{"formula": "clean Ru(0001) vs. amorphous HfO2 with 6.7 OH/nm²", "case": "initial uptake of MoO2Cl2 after the inhibitor acetylacetone (enol) (100 Pa; a full layer wherever it stays), precursor pressure of 10 Pa", "xc": "transition-state theory on rev-vdW-DF2//r2SCAN+rVV10 (no better than guessing on published processes)", "remark": "this method missed its lab check on sticking probabilities; first steps on ideal surfaces, not a film's selectivity; one patch of a glass that a learned potential made; this approach missed its lab check on selectivity; uptake on HfO2 is rough; uptake on Ru(0001) may be too high", "log10 of the ratio of the uptake rate on Ru(0001) to that on HfO2 at 250 °C": 9.4}